{"compound": "KBeH3", "space_group": "Pnma", "method": "r²SCAN", "total magnetic moment per atom [μB/atom]": 0.0}
{"compound": "BaSrMgWO6", "space_group": "F-43m", "method": "r²SCAN", "total magnetic moment per atom [μB/atom]": 0.0}
{"compound": "Al3V3O8", "space_group": "R-3m", "method": "r²SCAN+U", "total magnetic moment per atom [μB/atom]": 0.0}
{"compound": "Si2H3", "space_group": "Cmce", "method": "GGA-PBE", "total magnetic moment per atom [μB/atom]": 0.0}